Calculated properties

Calculations on the point defect V_Ga in zincblende GaAs (charge -1, spin 1, about C3v symmetry, nucleus: As with 3 Ga at 2.43 Å, 3.63 Å from the atom with the most spin) with DD-PBE0 on HSE06 geometries (remark: probably depends on the cell's size; rough, as it's sensitive to the k-mesh) yield an eQV_zz/h at the ⁷⁵As nucleus of -44.7 MHz.